CrTa₄NbC₆ (P2/m, #10) / HSE / volume: 10.8 Å3/atom
Pt₇Ni₄ (P1̄, #2), (010) plane strained biaxially by +2%, remaining dimensions unchanged / PET-OMat-S (machine-learned potential) / energy difference ΔE with respect to the unstrained lattice: 15.87 meV per atom / avg. in-plane stress (+ = tension): 8.606 GPa